First-principles data

formula  system  functional  remark  result
bare Cu(100) slab  Si atom (in Cl5Si2; bonded to 2 Cl and Si, and to 2 Cu of the surface) of reacted Si2Cl6 (split into Cl5Si2 (on Cu) and Cl (on Cu)), adsorbate coverage of 0.99 per nm²  RPBE ΔSCF on r2SCAN+rVV10 geometries  not checked against measurements; other products may be lower  work-function-corrected Si 2p3/2 BE shift (adsorbate-free surface Φ added) relative to Si bonded to 3 Cl and Si in gas-phase Si2Cl6 -3.63 eV
F/Si(100)-(2×1) (1 ML, one F per dimer atom)  Si atom (in C2H8NSi; bonded to 2 H and N, and to F of the surface) of reacted SiH3(NMe2) (split into C2H8FNSi (with F from the slab, with no bond to the surface) and H (on Si)), adsorbate coverage of 0.85 per nm²  r2SCAN ΔSCF on r2SCAN+rVV10 geometries  not checked against measurements; other products may be lower  core-level Si 2p3/2 binding-energy shift (relative to Si bonded to 3 H and N in gaseous SiH3(NMe2)) 0.63 eV; initial-state part of the Si 2p3/2 shift (relative to Si bonded to 3 H and N in gaseous SiH3(NMe2)) 1.69 eV; final-state (screening) part of the Si 2p3/2 shift (relative to Si bonded to 3 H and N in gaseous SiH3(NMe2)) -1.06 eV